First-principles data

The recoil ejection of Si from the surface of α-cristobalite SiO2(101) with 4.9 single silanols per nm², then modified (OH replaced by Cl: 1.2 per nm²) (Si recoil perpendicular to and away from the surface, site 2.77 Å below the outermost atom, 4 Si–O surface bonds, cell area 1.63 nm², 0 K) was studied in r2SCAN molecular dynamics (remark: not checked against measurements), where its outward kinetic energy left to the Si once it has escaped (estimated after a recoil of 30.48 eV) equals 1.61 eV.